r²SCAN+D3(BJ) predicts that P_Se (site 2 of 4) in ordered In0.625Ga0.375Te0.5Se0.5 (space group P3m1, #156) (site fraction 1/12) has a substitution energy E_sub of 1.44 eV.